* Mn4Y8Ba5O21 in No. 87, Y 3d5/2: r2SCAN+U VBM-referenced binding energy (BE) 156.79 eV
* CaNi2FeP3O12 in No. 74: r2SCAN+U mass-specific isochoric heat capacity at 298 K 0.633 J/g·K